Crystal & Symmetry & Case & Functional & Remark & Result \\
\hline
La3Cu3BiSb3 & C2 & (22-1) surface & DFT-r2SCAN & may be polar & surface energy 0.99 J m⁻² \\
Bi2Ge4Se7 & Cm & - & r2SCAN+D4, an upper bound & - & stabilisation energy of the polar phase relative to the non-polar reference 15.2 meV atom⁻¹; polarization switching barrier 15.2 meV atom⁻¹ \\
CoFe2S3 & Imm2 & - & DFT-r2SCAN & - & net magnetic moment μ 0.00 μB/atom \\
Cs2KCrF6 & Fm-3m & - & DFT-r2SCAN & - & degree of cancellation of the positive thermal expansivity contribution by negative-γ phonon modes at room temperature (r2SCAN meta-GGA) 0.00 %; r2SCAN thermal pressure coefficient in the high-temperature limit 3.31 MPa/K \\
Lu3Se2S2 & C2/m & - & r2SCAN+rVV10 & - & calculated Eg 0.00 eV \\
TlYTe4 & I4/mcm & - & r2SCAN+rVV10 & - & calculated Eg 0.25 eV \\
CaSc4B4ON2 & P-3m1 & - & DFT-r2SCAN & - & volumetric mass density 3.82 g/cm³; formation energy with respect to competing phases 102 meV atom⁻¹; cohesive energy 6.23 eV atom⁻¹; total density of states (TDOS) at EF 0.21 per eV per atom \\
BiAsO3 & Pna2_1 & - & r2SCAN+D4 & - & volumetric mass density 7.19 g/cm³ \\
CoMn2N3 & Imm2 & - & DFT-r2SCAN & - & shear modulus μ 42 GPa; E-modulus 115 GPa \\
BaTeF6 & P2_12_12_1 & - & DFT-r2SCAN & - & bulk modulus 35 GPa \\
RuBe3 & I4/mmm & (211) surface plane & DFT-r2SCAN & - & work function Φ 4.68 eV \\
Fe3RuS8 & R-3 & - & DD-r2SCANH with spin-orbit coupling & - & offset of the lowest direct gap above the band gap computed with DD-r²SCANH 0.12 eV \\
SrBiO2I & Pnma & - & r2SCAN+rVV10 & - & volumetric mass density 6.66 g/cm³; formation energy with respect to competing phases 19 meV atom⁻¹; cohesive energy 4.37 eV atom⁻¹ \\
Ca4ZrN3 & P2_1/m & - & DFT-r2SCAN & - & shear modulus μ 24 GPa; E-modulus 64 GPa \\
LaAgTi2O6 & R3 & - & r2SCANh & - & E_f -3.02 eV atom⁻¹ \\
GeTe3 & P4/mmm & - & r2SCAN+rVV10 & - & V/N 29.5 Å³ per atom \\